Simulation summary

Pd3TaTeSe7 (space group Pm) by r2SCAN+D3(BJ) -> DOS near E_F (about ±0.4 eV) 0.369 states/eV per atom
Ta2W9Mo (space group P-3m1), (11-20) plane strained biaxially by +0.8% by PBEsol -> DOS near E_F (about ±0.4 eV) 0.397 states/eV per atom, strain energy 3.030 meV per atom, half-trace of the in-plane stress tensor (compression negative) 3.997 GPa
YCrGa5 (space group P4/mmm), ferromagnetically ordered by rMS-RPBEl -> DOS near E_F (about ±0.4 eV) 0.369 states/eV per atom, degree of spin polarisation around E_F -10.08 %, maximum atom-resolved spin moment 2.939 Bohr magnetons
CGe13Si2 (space group P3m1), (0001) plane strained biaxially by +1% by r2SCAN -> DOS near E_F (about ±0.4 eV) 0.059 states/eV per atom, strain energy 2.359 meV per atom, half-trace of the in-plane stress tensor (compression negative) 1.883 GPa
Sr3In2O5Te (space group P4/mmm) by LDA -> DOS near E_F (about ±0.4 eV) 0.079 states/eV per atom
TiSn3SSe7 (space group Pm), -2.4% biaxial strain in the (001) plane by rev-vdW-DF2 -> DOS near E_F (about ±0.4 eV) 0.312 states/eV per atom, strain energy 8.004 meV per atom, half-trace of the in-plane stress tensor (compression negative) -2.275 GPa
Zr4HfWN6 (space group C2/m) by HSE06 -> DOS near E_F (about ±0.4 eV) 0.231 states/eV per atom
AgRu2Al3In (space group Amm2), (001) biaxial strain, ε_∥ = +3.6%, ε_⊥ = 0 by PBEsol -> DOS near E_F (about ±0.4 eV) 0.470 states/eV per atom, strain energy 35.64 meV per atom, half-trace of the in-plane stress tensor (compression negative) 9.518 GPa
TiHfSn2S8 (space group P2/m), at the lattice parameters of TiVSn2S8 by BEEF-vdW -> DOS near E_F (about ±0.4 eV) 0.166 states/eV per atom
Lu2Ni8ZnAu (space group P-4m2), at the lattice parameters of Sc2Ni8ZnAu by r2SCAN -> DOS near E_F (about ±0.4 eV) 0.791 states/eV per atom
Fe6In2SnPb3 (space group Imm2), at 9 GPa by HSE06 (remark: not the ground state) -> DOS near E_F (about ±0.4 eV) 0.324 states/eV per atom, degree of spin polarisation around E_F -6.23 %, maximum atom-resolved spin moment 2.850 Bohr magnetons
Y6AsP4Bi (space group C2/m) by SCAN -> DOS near E_F (about ±0.4 eV) 0.116 states/eV per atom
WTaRe2Te8 (space group Imm2) by r2SCAN+rVV10 (remark: doubtful: the average over energy may be far from the value at the Fermi level itself, and can even change the other way) -> DOS near E_F (about ±0.4 eV) 0.533 states/eV per atom
SrCaCuO2F2 (space group Cmcm), at the lattice parameters of SrPbCuO2F2 by r2SCAN+rVV10 -> DOS near E_F (about ±0.4 eV) 0.106 states/eV per atom
RuWMoO8 (space group Cm), (100) plane strained biaxially by -1.5% by r2SCAN -> DOS near E_F (about ±0.4 eV) 0.204 states/eV per atom
LaNi2O4 (space group I41/a) by r2SCAN -> DOS near E_F (about ±0.4 eV) 0.411 states/eV per atom, degree of spin polarisation around E_F -60.47 %, modulus of rigidity (Hill average) 48.47 GPa, Hill-averaged Young's modulus 132.7 GPa, stiffness matrix element C11 220.8 GPa, stiffness matrix element C12 116.8 GPa